Simulation summary

Q: What does optB88-vdW//rev-vdW-DF2 give for the surface reaction AlH3_ads → AlH2_ads + H_ads on single-crystal Rh(111) (remark: the same calculation in rev-vdW-DF2 missed its lab check)?
A: The activation barrier from the adsorbed reactant is 0.05 eV and the energy of the transition state relative to the gas-phase reactant is -3.54 eV.

Task: estimate the ωB97M-V result for the gas-phase reaction B(iBu)3 → BH(iBu)2 + Me2C=CH2 (remark: this method missed its lab check; the saddle lies below the separated products).
Answer: activation enthalpy at 298 K (one step) 115.4 kJ/mol, Gibbs energy of activation at 298 K and 1 bar (one step) 118 kJ/mol, Gibbs energy of activation at 500 K and 1 bar (one step) 119 kJ/mol, Gibbs energy of activation at 700 K and 1 bar (one step) 120 kJ/mol and activation entropy at 298 K and 1 bar (one step) -9 J/(mol K)

Q: What does r2SCAN give for interstitial molybdenum in hexagonal lanthanum oxide [P-3m1] (remark: the spin is unsure; a lower state may be missing)?
A: The unpaired electrons (charge +6) is 0.0, the unpaired electrons (charge +4) is 2, the unpaired electrons (charge +3) is 3, the unpaired electrons (charge +2) is 0.0, the unpaired electrons (charge +1) is 1 and the unpaired electrons (charge 0) is 0.0.

Q: What does transition-state theory on optB88-vdW//r²SCAN+rVV10 give for MoO2Cl2 adsorbed on a full inhibitor layer of (diethylamino)trimethylsilane (bound by SiMe3(NEt2) + H* → SiC3H9* + C4H11N; 2.8 per nm²), less one molecule per cell, on amorphous SiO2 with 4.1 OH per 100 Å² of surface (A = 1.45 nm² per cell) (remark: not checked against measurements; one patch of a glass that a learned potential made; the slab has a lower form; with estimated vibrations)?
A: The log10 of the rate constant of molecular desorption in s⁻¹ (250 °C) is 11.4 and the log10 of the rate constant of molecular desorption in s⁻¹ (400 °C) is 12.8.

Q: What does PBEsol ΔSCF on r²SCAN+rVV10 geometries give for a B atom (in C2H6B; bonded to 2 C, and to Si of the surface) of reacted BMe3 (split into C2H6B (on Si) and CH3 (on Si)) on p(2×2) asymmetric-dimer reconstruction of clean Si(100) (coverage 0.85 × 10¹⁴ cm⁻²) (remark: not checked against measurements; other products may be lower; less sure, as electrons probably drifted into a level that the hole pulls down)?
A: The core-level B 1s binding-energy shift (relative to B bonded to 3 C in gaseous BMe3) is -1.66 eV.

Q: What does r²SCAN on HSE06 geometries give for arsenic on the oxygen site in wurtzite zinc oxide [P63mc] (charge +1, spin 1, about C1 symmetry, nucleus: O with 4 Zn at 1.94 to 2.00 Å, 3.2 Å from the atom with the most spin)?
A: The quadrupole coupling eQVzz/h of ¹⁷O is -1.13 MHz and the net spin on the atom (in its Voronoi cell) is 0.079 electrons.

Task: estimate the PBEsol result for the hcp Ru(0001) / Pd3Si-terminated Fe2P-type Pd2Si(0001) junction (written bottom/top, 16:3 surface unit cells matched, mismatch strain up to 1.8%, each crystal twisted by 21° from the previous one (close-packed rows)) (remark: the same calculation in r2SCAN missed its lab check; an idealized interface).
Answer: work of adhesion (between the lower Ru and the upper Pd2Si) 3.58 J/m²

Q: What does r2SCAN give for interstitial oxygen in amorphous indium gallium oxide (In:Ga = 1:5) (at a site where it rests at charge 0 as a peroxide ion, with O bonded to Ga at 1.88 Å, Ga at 1.96 Å, and O bonded to Ga at 1.87 Å, Fermi level at the conduction band minimum, against ½O2) (remark: a learned potential made the glass; not checked against measurements, and a related check on crystals missed; a single hole may be bound too weakly; one site in one model)?
A: The formation energy (charge -1) is 0.28 eV.

Q: What does RPBE+D4 give for S substituting for Al at the coincidence interface of NiAl(110) with two sheets of graphene (solute coverage of one atom per 1.04 nm², surface unit cells matched 9:20, relative rotation 30°, 0.8% and -1.2% strain on graphene) (remark: not checked against measurements; an idealized interface, with no sites tried inside the graphene)?
A: The segregation energy from a substitutional site in bulk NiAl (negative if bound) (most stable site) is -1.71 eV.

Task: estimate the ωB97M-V without VV10//ωB97X-D3(BJ) result for gaseous Zr(OMe)3 (name: trimethoxozirconium) (remark: not checked against measurements).
Answer: mean static electronic polarizability 16.3 Å³

Q: What does optB88-vdW//rev-vdW-DF2 give for the reaction Al(CH2CHCH2)Cl* → AlCl* + CH2CHCH2* on Al/Rh-terminated RhAl(110) (remark: the same calculation in rev-vdW-DF2 missed its lab check)?
A: The activation barrier from the adsorbed reactant is 0.30 eV.

Q: What does r²SCAN + a Boltzmann size-effect model give for L10 TiGa [P4/mmm] ((101) top surface, current along [010], single crystal with fully diffuse surfaces) (remark: not checked against measurements; its bulk resistivity comes from a calculation that missed its lab check)?
A: The thin-film resistivity at 295 K (5 nm thick) is 17.0 μΩ cm, the thin-film resistivity at 295 K (10 nm thick) is 14.5 μΩ cm and the thin-film resistivity at 295 K (20 nm thick) is 13.2 μΩ cm.

Task: estimate the rev-vdW-DF2 result for NiSi2(s) formation via Ni(CO)4(g) + 2/3 Si3H8(g) → NiSi2(s) + 4 CO(g) + 8/3 H2(g) (remark: this method missed its lab check, putting depositions too far uphill).
Answer: electronic reaction energy 1.30 eV, reaction free energy with each gas at 1 bar (200 °C) -1.82 eV, reaction free energy with each gas at 1 bar (300 °C) -2.41 eV and reaction free energy with each gas at 1 bar (400 °C) -2.99 eV

Q: What does r²SCAN ΔSCF give for a complex of carbon on the oxygen site and carbon on the oxygen site in monoclinic hafnium oxide [P21/c] (charge -2, on the O site with 4 Hf at 2.14 to 2.25 Å and the O site with 3 Hf at 2.04 to 2.14 Å, atom: C with 1 C at 1.55 Å and 4 Hf at 2.11 to 2.25 Å, part of the defect) (remark: such values missed their lab check)?
A: The core-level C 1s binding-energy shift (relative to interstitial C at charge +4) is -10.77 eV, the initial-state part of the C 1s shift (relative to interstitial C at charge +4) is -9.39 eV and the final-state (screening) part of the C 1s shift (relative to interstitial C at charge +4) is -1.38 eV.

Q: What does ωB97M-V/SMD//B3LYP-D4 give for the 1st TS for Si-O cleavage with H2F3⁻(aq) as the etching species and the Si(OH)3-OSiH3 cluster standing in for SiO2 (3 further explicit waters, etchant at 1 mol/L, associative path; at this point: Si-F forms and H transfer)?
A: The Si-O Wiberg bond order (bond to the leaving group) is 0.71, the intrinsic atomic orbital charge on the central Si is 1.92 e, the intrinsic atomic orbital charge on the leaving O is -1.02 e and the Si-F Wiberg bond order (forming bond) is 0.21.

Task: estimate the PBE0-D3(BJ) on r²SCAN+rVV10 geometries result for one He atom in amorphous SiC:H dielectric whose H atomic fraction is 42% (represented by Si40C44H60) (remark: not checked against measurements; the glass is a bond-switching model).
Answer: solution energy at the lowest site (from the free gas, negative if bound, median over 5 cells) -0.02 eV

Task: estimate the r2SCAN result for an O atom (bonded to 1 In, 1 Ga and 1 Zn at 1.83 to 2.06 Å) in amorphous indium gallium zinc oxide with an atomic ratio of In:Ga:Zn = 1:1:4 (pristine structure from quench run 3) (remark: such values missed their lab check; a learned potential made the glass).
Answer: quadrupole coupling C_Q of ¹⁷O -4.31 MHz and field-gradient asymmetry η 0.83

Q: What does HSE06 on r²SCAN geometries give for 4H-SiC (P63mc) with P on 2.08% of the C sites (1.0×10²¹ cm⁻³) (periodic array of neutral dopants, site beside 4 Si (hexagonal), at the undoped r2SCAN lattice, site symmetry 3m, no spin-orbit coupling) (remark: this method missed its lab check; another form is close in energy, and other methods may prefer it)?
A: The optical effective mass along c (undoped host with as many electrons in rigid bands) is 0.616 m_e and the optical effective mass perpendicular to c (undoped host with as many electrons in rigid bands) is 0.364 m_e.

Q: What does r²SCAN+rVV10 give for a vacuum-separated Hf0.5Zr0.5O2 (001) slab containing 6 cation planes and constructed from the non-centrosymmetric orthorhombic structure (space group Pca2_1) (polar axis c, Hf and Zr in alternate planes, with 1 × (3 O replaced by 2 N) on each face per 26 Å² cell, faces named by its polarization as cut) (remark: not checked against measurements; the film left that phase as it relaxed, and what it became depends on the search)?
A: The mean cation Bader charge in cation layer 1 (counted from the polarization's positive face) is 2.45 e, the mean cation Bader charge in cation layer 2 (counted from the polarization's positive face) is 2.57 e, the mean cation Bader charge in cation layer 3 (counted from the polarization's positive face) is 2.66 e, the mean cation Bader charge in cation layer 4 (counted from the polarization's positive face) is 2.66 e, the mean cation Bader charge in cation layer 5 (counted from the polarization's positive face) is 2.57 e and the mean cation Bader charge in cation layer 6 (counted from the polarization's positive face) is 2.45 e.

Task: estimate the HISS result for N on O's site in amorphous In-Ga oxide (In:Ga = 1:1) (at an O site originally bonded to Ga at 1.81 Å, In at 2.05 Å, In at 2.21 Å, Fermi level at the conduction band minimum, against ½N2 and ½O2) (remark: a learned potential made the glass; not checked against measurements, and a related check on crystals missed; one site in one model).
Answer: formation energy (charge +1) 6.20 eV and formation energy (charge -1) 3.90 eV

Q: What does r²SCAN+rVV10 give for Li-Nb co-doped wurtzite GaN with 16.7% Li and 16.7% Nb on the cation sites (zero stress, one Ga32Li8Nb8N48 special quasirandom structure (SQS)) (remark: this method missed its lab check; the gap is narrow, which makes responses unsure)?
A: The optical permittivity perpendicular to c is 6.77 and the optical permittivity along c is 7.27.

Q: What does HSE06+rVV10 on r²SCAN+rVV10 geometries give for Ru adatom on freestanding perfect graphene, biaxially stretched by 6% (remark: the same calculation in r2SCAN+rVV10 missed its lab check)?
A: The binding energy (at its deepest site, against the free atom, positive if bound) is 2.13 eV and the energy relative to the free atom (at the transition state for passing through) is 1.25 eV.

Task: estimate the r2SCAN result for wurtzite AlN containing 25 at.% scandium relative to total cations ((0001) film, biaxial strain ε = +1%, one quasi-random cation arrangement in an Al36Sc12N48 cell) (remark: the same calculation in r2SCAN+rVV10 missed its lab check).
Answer: electromechanical coupling kt² 19.6 %

Q: What does r²SCAN-D4//ωB97X-D3(BJ) give for gaseous GeHCl2 (name: dichlorogermyl radical) (remark: not checked against measurements)?
A: The vertical ionization energy is 9.28 eV, the adiabatic ionization energy is 8.29 eV, the vertical electron affinity is 2.01 eV, the adiabatic electron affinity is 2.90 eV and the anion vertical detachment energy is 3.42 eV.

Q: What does harmonic transition-state theory on r²SCAN+rVV10//rev-vdW-DF2 give for the Al(CH3)2Cl + RuCl2(CO)3 → Al(CH3)2Cl2 + RuCl(CO)3 reaction with all species adsorbed on Al-terminated RuAl(100) (remark: the same calculation in rev-vdW-DF2 missed its lab check on barriers; close to its periodic image, so may depend on the cell's size; no saddle, as the path falls straight to the products)?
A: The log10 of the forward rate constant in s⁻¹ (200 °C, per site at unit coverages) is 10.8, the log10 of the forward rate constant in s⁻¹ (300 °C, per site at unit coverages) is 11.1, the log10 of the forward rate constant in s⁻¹ (400 °C, per site at unit coverages) is 11.2 and the log10 of the backward rate constant in s⁻¹ (300 °C, per site at unit coverages) is 6.6.

Task: estimate the rev-vdW-DF2//r²SCAN+rVV10 result for the reaction Sn* + 4 F* + HCOOH(g) → Sn vacancy + SnF3(HCOO)(g) + HF(g) at a top Sn atom (originally bonded to 5 O and 1 F) on fluorinated rutile SnO2(110), with 9.3 F per nm² (1.29 nm² cell) (remark: r2SCAN+rVV10 missed its lab check on which materials etch; sensitive to the slab's thickness).
Answer: overall reaction energy per atom removed 4.51 eV

Q: What does r²SCAN-D4//ωB97X-D3(BJ) give for the gas-phase dissociative ionization e⁻ + BCl2(StBu) → BCl2⁺ + StBu + 2 e⁻ (remark: not checked against measurements)?
A: The thermochemical threshold energy at 0 K is 11.67 eV.

Task: estimate the ωB97M-V//r²SCAN+rVV10 result for the reaction Zr(hfac)2* + F* + Hhfac(g) → Zr(hfac)3* + HF(g) at the added Zr atom (originally bonded to 6 F) on β-ZrF4(100) with one added ZrF4 unit (1.54 nm² cell) (remark: not checked against measurements; crowded by its periodic images).
Answer: reaction energy of the ligand's uptake -0.32 eV

Q: What does r²SCAN-D4//PBE0-D3(BJ) give for the gas-phase reaction AuMe3(SMe2) → AuMe3 + Me2S (remark: this method missed its lab check)?
A: The bond dissociation enthalpy at 298 K is 120.6 kJ/mol.

Q: What does HSE06 give for oxygen vacancy near the a-HfO2/a-InGaZnO4 interface (site with 1 Ga, 2 In and 1 Zn neighbors in amorphous InGaZnO4, 2.4 Å away from interface 1) (remark: one site in one model)?
A: The net spin moment (charge state +2) is 0.00 μB and the shortest distance across the vacancy, Zn-In (charge state +2) is 3.14 Å.

Task: estimate the r²SCAN with HSE06 band edges result for boron on the indium site in ordered In0.125Al0.875N [Cm] (alloy with an ordered atomic arrangement) (remark: a charge may not be stable).
Answer: highest stable charge 1 e and lowest stable charge 0.00 e

Q: What does r2SCAN give for a Ga atom (bonded to 4 O at 1.82 to 1.89 Å) in amorphous Ga-Zn oxide (Ga:Zn = 2:1) (defect-free, quenched sample 2) (remark: such values missed their lab check; a learned potential made the glass)?
A: The quadrupole coupling C_Q of ⁷¹Ga is 19.0 MHz and the field-gradient asymmetry η is 0.38.